We ran rev-vdW-DF2 on PdS6Br2 [P-1] (ε = +1% along [001], all other strain components zero) and found that its directional harmonic mean hole mass ⟨1/mh*⟩⁻¹ is 1.248 m0, its ΔE vs. the undeformed cell is 0.179 meV per atom and its uniaxial stress (tension positive) is 0.394 GPa.